Calculated properties

With DFT-HSE06, we obtain for C15 ytterbium dialuminide an electronic density of states near the Fermi level (within about 0.4 eV) of 0.446 states/eV per atom. Calculations on orthorhombic FeSN (space group Pmn2$_1$) with DFT-PBEsol (remark: doubtful: the cell and its end members may not have kept one structure) yield a ΔE$_{mix}$ vs. Pnnm FeN$_2$ and Pnnm FeS$_2$ of 147.8 meV per atom. Calculations on monoclinic ordered In$_{0.75}$Ga$_{0.25}$Sb$_{0.25}$As$_{0.75}$ (space group Pm) with HISS+SOC yield an average electron effective mass of 0.05 m0. With r2SCAN+D3(BJ), we obtain for a (10-10) slab of trigonal Mg-Y-Au compound Mg$_3$Y$_2$Au$_4$ (space group P-3m1) (slab thickness = 12.3 Å) (remark: doubtful: the cell's symmetry or starting geometry may have kept it from a lower structure) an electronic density of states near the Fermi level (within about 0.2 eV) of 0.514 states/eV per atom. With PET-OMAD-S (machine-learned potential), we obtain for a neutral Si vacancy (5-fold site) in Ba2ZnGa4Si3 (space group P-4m2) (30-atom cell, from the pure elements) a formation enthalpy of 1.03 eV. Calculations on a neutral V$_{\mathrm{Cs}}$ center in tetragonal Cs$_4$O$_5$At (space group I4) (30-atom supercell, elemental reference states) with DFT-r2SCAN yield a formation enthalpy of 2.81 eV. With HISS, we obtain for monoclinic ordered MoS$_{1.25}$Se$_{0.5}$Te$_{0.25}$ (space group Pm) (remark: doubtful) an average electron effective mass of 0.58 m0. Calculations on cubic Fe$_7$InCN (space group F-43m) with PBEsol+DMFT yield a calculated bandgap of 0.00 eV.